First-principles data

Crystal; Symmetry; System; Theory; Remark; Result
Hf2Si2O5N2 in non-crystalline form; -; reaction Hf-N + HF → Hf-F + H-N of one molecule with one Hf-N bond, at one 2.33 Å bond picked for a low transition state, with the attacked Hf bonded to 3 N and 2 O, and the leaving N to 2 Si and 2 Hf at angles of 85°, 87° and 141° to the bond; PBE0-D3(BJ) on r2SCAN+rVV10 geometries; a learned potential made the glass; calculated zone-centre energy gap of the cell prior to the molecule's arrival 4.85 eV
NiSi2; -; B step edge (close-packed, triangular microfacet) on the (111) face, CaF2 structure, single-trilayer step on unreconstructed (110) vicinal, complete Si/Ni/Si terraces of width 4.4 Å, minimum-energy PBEsol edge termination at the center of the chemical potential window, 6-coordinate Ni as its least coordinated site, stoichiometry preserved; LDA on rescaled PBEsol geometries; such dipoles came out smaller than the few measured ones; step dipole per period along the edge (positive values lower the work function) -0.062 D
polar orthorhombic (Pca21) Hf0.5Zr0.5O2 with Y on 6.25% of the cation sites and compensating vacancies on 1.56% of the O sites; -; clamped to the polar phase's (111) plane at -1% biaxial strain, in its own lowest orientation, one quasi-random Hf15Zr15Y2O63 cell; r2SCAN+rVV10; not checked against measurements; "min(apc, bpc, cpc) 5.049 Å; intermediate pseudocubic lattice constant 5.074 Å; max(apc, bpc, cpc) 5.234 Å"
C at the coincidence interface of Rh(111) with N-terminated WC-type TaN(0001); -; one solute atom per 1.00 nm², matched at 16:13 surface cells, rotated by 13.9°, TaN strained by 1.5% and 1.5%; r2SCAN; "not checked against measurements; an idealized interface, with no sites tried inside the TaN; the host has moments that may be an artifact; the fracture surfaces are metastable"; free-surface segregation energy from an interstitial site in bulk Rh (negative if bound), solute on the TaN fracture surface 0.26 eV
gaseous W(PF3); -; name: (trifluorophosphine)tungsten; ωB97M-V without VV10//ωB97X-D3(BJ); "not checked against measurements; a ground state's spin is unsure"; isotropic static electronic polarizability 13.6 Å3
an isolated pair of neutral V and In atoms; -; lowest electronic state found, head-on collision, by centre-of-mass energy; scalar-relativistic PBE0; not checked against measurements; "classical turning point at 1 eV 2.057 Å; classical turning point at 3 eV 1.914 Å; classical turning point at 10 eV 1.673 Å; classical turning point at 30 eV 1.402 Å; classical turning point at 100 eV 1.101 Å; classical turning point at 300 eV 0.836 Å"
one H atom on free-standing monolayer h-BN with a four-atom hole (one N and its three neighbours) whose 6 rim atoms are replaced by O; -; at the maximum of the minimum-energy path through the sheet; RPBE-D3(0) on r2SCAN+rVV10 geometries; -; magnetic moment from the integrated net spin density 1 Bohr magnetons
the aqueous equilibrium [NbOF4(H2O)]⁻ + HF ⇌ [NbF5(OH)]⁻ + H2O; -; -; ωB97M-V/C-PCM//B3LYP-D4 with no outer waters; not checked against measurements, and ωB97M-V/SMD's mean absolute error on binding constants is 8.1 log units; decimal logarithm of the equilibrium constant K at 25 °C 3.5
SiH3(NiPr2) on 1 ML CH3-capped Si(111) (one CH3 atop each top Si); -; associative (non-dissociative) adsorption at 0.87 nm⁻²; r2SCAN+rVV10; -; shortest adsorbate-surface H···H contact (non-bonded) 2.26 Å
alpha-quartz SiO2; -; Al_Si defect, net spin moment: 2 μB for charge +1, 1 μB for charge 0; HISS; such values missed their lab check; "Eem^vert (e⁻ capture, initial q = +1) 6.52 eV; E_opt (vertical), hole photoionization to the valence band from charge +1 2.45 eV"
the gas-phase reaction InH2(iBu) → InH2 + iBu; -; -; r2SCAN-D4//PBE0-D3(BJ); not checked against measurements; enthalpy of bond dissociation at 298 K 227.6 kJ mol⁻¹
silicon-doped Hf0.5Zr0.5O2 in the polar Pca2_1 phase, Si on 3.12% of cation sites; -; zero stress, single Zr16Hf15SiO64 SQS, lowest-energy unconstrained switching path found, 32 f.u. reversed; r2SCAN+rVV10; not checked against measurements; energy barrier for polarization reversal 16.9 meV per formula unit
amorphous 2:3:1 indium-gallium-zinc oxide; -; "O atom (bonded to 2 Ga and 1 Zn; 3.14 Å from the defect) at an O vacancy holding one H (charge +1; as H on metal; the missing O was bonded to 1 In and 2 Ga; nearest metals Ga at 2.0 Å, In at 2.0 Å, Ga at 2.4 Å, Ga at 3.5 Å and Zn at 3.5 Å)"; r2SCAN; "such values missed their lab check; a learned potential made the glass"; "C_Q (e²qQ/h) of ¹⁷O 5.54 MHz; quadrupolar asymmetry 0.47"
amorphous Si3N4 with 4.3 NH2 and 4.3 NH per nm²; -; "(cyclopentadienyl)tris(dimethylamido)hafnium adsorbed on a full inhibitor layer of benzotriazole (bound by benzotriazole + NH2* → C6H4N3* + NH3; 3.4 per nm²), less one molecule per cell,, 1.16 nm² cell, gas at 10 Pa"; transition-state theory on r2SCAN+rVV10; "not checked against measurements; one patch of a glass that a learned potential made; the slab has a lower form; with estimated vibrations"; log₁₀ of the equilibrium fractional surface coverage of the undissociated molecule at 250 °C, reactions excluded -6.5
an isolated pair of neutral F and Xe atoms; -; lowest electronic state found, spin-unrestricted; scalar-relativistic r2SCAN; -; "net number of unpaired spins at a separation of 1.8 Å 1; net number of unpaired spins at a separation of 2 Å 1; net number of unpaired spins at a separation of 2.2 Å 1"
Al(acac)(CH3) adsorbed on Al-terminated θ-CuAl2(001); -; acac: acetylacetonate; rev-vdW-DF2; -; maximum C–O bond distance in the adsorbate 1.50 Å
transition state of the gas-phase ligand exchange Ni(CH2CHCH2)Cp + Si2H6 → NiHCp + CH2CHCH2SiH2SiH3; -; along the triplet reaction coordinate; ωB97X-D3(BJ); -; "d(Si–C) of the forming bond 2.13 Å; BO_Mayer(Si–C) of the forming bond 0.66"
gaseous SnF2Br2⁻; -; doublet, anion of: dibromodifluorotin; ωB97X-D3(BJ); -; "Hirshfeld charge q(Sn) 0.40 e; Hirshfeld atomic charge of each F -0.35 e; Hirshfeld atomic charge of each Br -0.35 e; spin population (Hirshfeld) of the tin atom 0.41; Hirshfeld spin density on each fluorine atom 0.04; Hirshfeld spin density on each bromine atom 0.26"
amorphous 1:2:1 indium-gallium-zinc oxide; -; O atom (neighbours Ga at 1.83 Å (which has 4 O), Ga at 1.85 Å (4 O), In at 2.32 Å (6 O)), defect-free quenched configuration #4, spectral broadening 1 eV, measured ZnO peak used as the energy calibration standard; r2SCAN with a full core hole; "not checked against measurements; a learned potential made the glass"; "peak absorption cross section at the oxygen K edge (1st peak out of 3) 1.11 Mb; X-ray absorption cross-section σ at the 2nd of 3 O K-edge peaks 1.01 Mb; absolute height of the 3rd of 3 oxygen K-edge absorption peaks 0.48 Mb"
reaction Co(iPr-dad)2(g) + 1/2 Si2H6(g) → CoSi(s) + 2 CH3CH(CH3)NCCHNC(CH3)CH3(g) + 7/2 H2(g); -; iPr-dad: 1,4-diisopropyl-1,4-diazabutadiene; ωB97M(2) with measured sublimation enthalpies and rev-vdW-DF2's formation energy of the solid; the same calculation in ωB97M-V missed its lab check; ΔrH(298 K) 2.39 eV
the reaction cyclo[CH2CHCHCHCHCH]* → C6H6* + H* on Ir(111); -; -; harmonic transition-state theory on optB88-vdW//rev-vdW-DF2; the same calculation in rev-vdW-DF2 missed its lab check on barriers; "log₁₀ of the forward rate constant kf (s⁻¹) at 200 °C 8.2; log₁₀ of the forward rate constant kf (s⁻¹) at 300 °C 9.0; log₁₀ of the forward rate constant kf (s⁻¹) at 400 °C 9.6; 300 °C reverse rate constant per site at unit coverages, log10(k/s⁻¹) 4.6"
baddeleyite-type HfO2; -; Y_Hf defect, charge 0, spin 1/2, about C1 symmetry, nucleus: O with 3 Hf at 2.05 to 2.16 Å, 2.62 Å from the atom with the most spin; HSE06; a lower, rearranged state exists; "isotropic hyperfine interaction with the oxygen-17 nucleus -14.8 MHz; ¹⁷O dipolar hyperfine coupling T (A∥ = a_iso + 2T) -14.6 MHz; e²qQ/h for ¹⁷O -1.28 MHz; η_EFG 0.79; net unpaired spin inside the atomic Voronoi polyhedron 0.085 electrons; s-orbital spin population in the atom's PAW sphere 0.002 electrons"
amorphous InGaZnO4 of low density (4.75 g/cm³); -; metal atom (of those within 4 Å) whose 1s level changes most at interstitial H (charge +1); r2SCAN ΔSCF; "not checked against measurements; a learned potential made the glass; without the cell's charged background, about 0.2 eV higher per unit of positive charge; some sites include a lasting rearrangement of the glass"; "In 3d XPS binding-energy shift from the element's average in the defect-free film (mean over the 7 sites 5-fold coordinated by O) 0.36 eV; In 3d XPS binding-energy shift from the element's average in the defect-free film (mean over the 3 sites 6-fold coordinated by O) 0.35 eV"
gas-phase ion-pair formation e⁻ + As(OMe)3 → As(OMe)2⁺ + OCH3⁻ + e⁻; -; -; CCSD(T)//ωB97X-D3(BJ); not checked against measurements; 0 K thermochemical limit for the reaction 8.78 eV
amorphous In-Ga-Zn oxide (In:Ga:Zn = 1:4:1); -; "Zn atom (neighbours O at 1.90, 1.92, 2.00 and 2.23 Å; H at 1.76 Å; nearest metal Zn at 2.82 Å; 1.76 Å from the defect) at interstitial H (charge 0; as H on metal; nearest metals Zn at 1.7 Å, Zn at 1.8 Å, Ga at 2.9 Å, Ga at 3.0 Å and In at 3.1 Å)"; HSE06 on r2SCAN geometries; "a learned potential made the glass; the structure isn't a minimum in HSE06; the isotropic part lacks core polarization; this form is never the stable one in HSE06"; "isotropic value of the ⁶⁷Zn hyperfine A tensor -49.9 MHz; zinc-67 principal hyperfine parameter A of smallest magnitude -32.0 MHz; principal value of A(⁶⁷Zn) with the second-largest magnitude -54.6 MHz; zinc-67 principal hyperfine parameter A of largest magnitude -63.2 MHz"
Mo2N; I41/amd, tetragonal; freestanding 0.59-nm-diameter nanowire oriented along the [001] direction, wire stoichiometry Mo12N6, 18 atoms in the 1D unit cell; r2SCAN; -; "fractional coordination loss 1 − ⟨Z⟩/Z_bulk of the ideal cut (neighbors within 2.51 Å) 28 %; share of atoms with fewer nearest neighbours than in the bulk (ideal cut) 89 %"
bare TiN(100) versus amorphous SiO2 with 4.1 OH per nm²; -; "initial uptake of bis(cyclopentadienyl)ruthenium after the inhibitor aniline (100 Pa; a full layer wherever it stays), precursor supplied at 10 Pa"; transition-state theory on rev-vdW-DF2//r2SCAN+rVV10 (no better than guessing on published processes); "this method missed its lab check on sticking probabilities; first steps on ideal surfaces, not a film's selectivity; one patch of a glass that a learned potential made; the slab has a lower form; this approach missed its lab check on selectivity; uptake on TiN(100) may be too low"; "log₁₀ of the uptake selectivity ratio, TiN(100) over SiO2, at 150 °C -25.5; log₁₀ of the uptake selectivity ratio, TiN(100) over SiO2, at 250 °C -21.4; log₁₀ of the uptake selectivity ratio, TiN(100) over SiO2, at 350 °C -18.6"
fcc Rh(211) with a flat, clean surface; -; primitive surface cell; r2SCAN + Boltzmann transport; this method missed its lab check; "1 − p, with p the Fuchs specularity parameter (0 for specular reflection) 0.803; Δρ·d per surface, thick-film limit, averaged over current directions 4.73 μΩ cm nm; resistivity increase due to surface scattering times film thickness, per surface, for thick films carrying current along [01-1] 3.98 μΩ cm nm; resistivity increase due to surface scattering times film thickness, per surface, for thick films carrying current along [1-1-1] 5.48 μΩ cm nm; complement of the specularity parameter, 1 - p, before structural relaxation (0 for specular scattering) 0.786; thickness-normalized surface resistivity contribution, Δρ·t per surface, thick film, hypothetical perfectly diffuse surface 5.89 μΩ cm nm"
CaCu2Si2; I4/mmm, tetragonal; -; RPBE; not checked against measurements; "Fermi surface area (both spin channels included) 24.2 Å⁻²; average Fermi velocity 8.30 ×10⁵ m/s; N(EF) 0.311 states/(eV atom)"
Si2ON2; Cmc21; interstitial Al; r2SCAN with HSE06 band edges; a lower state may be missing; "most positive stable charge state 3 e; lowest value of q among the stable charge states -3 e"
a free-standing (10-10) film of 6 cation layers cut from wurtzite (P63mc) GaN; -; 2×1 cell, with 5 H2O taken up on each face per 33 Å² cell; LDA on r2SCAN+rVV10 geometries; not checked against measurements; excess energy over bulk wurtzite (space group P63mc) and isolated H2O at 0 K -367.6 meV per cation
second transition state in the aqueous cleavage of the Si-N bond of SiH2(NH2)-NHSiH3 (a cluster model of hydrogen-rich nitride or polysilazane) by F⁻; -; "3 further explicit waters, etchant at 1 mol/L, associative path; at this point: H transfer"; B3LYP-D4/C-PCM; -; "interatomic distance r(Si-N) for the bond to the departing group 1.763 Å; magnitude of the imaginary vibrational frequency 805 1/cm"